Simulation summary

HSE06 hybrid DFT run on MoPt3Ni3(0001) surface (P6_3/m, #176), 4.3 Å film finished: work function = 5.18 eV
r2SCAN meta-GGA run on CoSeS (P213) finished: lattice constant a = 5.629 Å, density = 6.331 g/cm³, mean distance to the nearest neighbour = 2.325 Å, shortest distance between two atoms = 2.297 Å
HSE06 hybrid DFT run on Ti2Ta2C3(001) surface (C2/m, #12), 5.2 Å film finished: density of states within about 0.2 eV of the Fermi level = 0.407 states/eV per atom
DFT (PBEsol) run on Tl2HgBr4 (C2/m), (110) surface, 8.4 Å film finished: calculated smallest direct gap = 2.593 eV
r2SCAN meta-GGA run on Fe7Co (Fmmm, #69) (remark: doubtful: it relaxed to a cell whose proportions differ from the given one's by over 8%) finished: formation energy = 0.03 eV per atom
TASK run on La2Pd2Bi (P4/mbm), neutral Pd vacancy, 30-atom cell finished: density of states within about 0.4 eV of the Fermi level = 0.513 states/eV per atom
PBE0-1/3 run on Li4Si2TeSe4S (Cm, #8) finished: calculated band gap = 4.20 eV
PET-OMAD-S (machine-learned potential) run on CaGa2Sn (Pnma, #62) (remark: without LO-TO splitting) finished: highest zone-center phonon = 232 cm⁻¹
r2SCAN meta-GGA run on NbRu2Ni (P4/mmm, #123), Ti_Nb defect, 1 in 8 finished: substitution energy = -0.34 eV
DFT (PBEsol) run on Nb12MoAl3 (Pmmm, #47), Ga_Al defect (site 1 of 2), 1 in 6 finished: substitution energy = -0.14 eV
DFT (PBEsol) run on AgIn2AsTe2 (I-4m2, #119) (remark: doubtful: it relaxed to a cell whose proportions differ from the given one's by over 8%) finished: calculated band gap = 0.00 eV
BEEF-vdW run on Ti2Bi (I4/mmm), (100) surface, 4.1 Å film finished: calculated band gap = 0.00 eV
RS-DDH run on YClBr2 (C2/m, #12), Se_Br defect, 1 in 16 (remark: doubtful) finished: calculated widest gap near the Fermi level = 3.406 eV
r2SCAN meta-GGA run on InGa2Y3N6 (Amm2, #38) finished: density = 5.600 g/cm³, mean distance to the nearest neighbour = 2.161 Å, lattice constant a = 4.753 Å, lattice constant b = 3.802 Å, lattice constant c = 19.86 Å, mean distance from Y to its 5 nearest neighbours = 2.272 Å
WC run on Ge2Si5 (I-4m2), neutral Ge interstitial, 70-atom cell, Ge-rich (remark: doubtful: it includes the strain energy of another functional's geometry) finished: formation energy = 3.32 eV
r2SCAN+SOC run on La2Cu2O5 (Pbam, #55), Be_Cu defect, 1 in 8 finished: density of states within about 0.4 eV of the Fermi level = 0.218 states/eV per atom